Simulation summary

amorphous InGaZnO4 (cooled at 3 K/ps), O atom (bonded to 1 In and 2 Ga; 2.30 Å from the defect) at interstitial H (charge -1; as H on metal; nearest metals Ga at 1.7 Å, Zn at 1.9 Å, Ga at 2.4 Å, Ga at 2.6 Å and Ga at 3.2 Å)
functional: LAK on r2SCAN geometries
remark: such values missed their lab check; a learned potential made the glass; usually not the lowest form at this charge
C_Q (e²qQ/h) of ¹⁷O: 4.12 MHz